compound; system; theory; remark; energy change on moving the solute from its most stable bulk Mo site to the most stable segregation site (negative if bound) [eV]
O impurity at the bcc Mo Σ9 (114)[1-10] symmetric tilt GB; GB solute coverage = 1.19 atoms nm⁻²; r2SCAN meta-GGA; this method missed its lab check; -2.42